Simulation summary

Formula, Space group, Method, net spin moment [μB per atom]
rhombohedral I1 Li1 Ni2 O6, R3, HSE, 0.0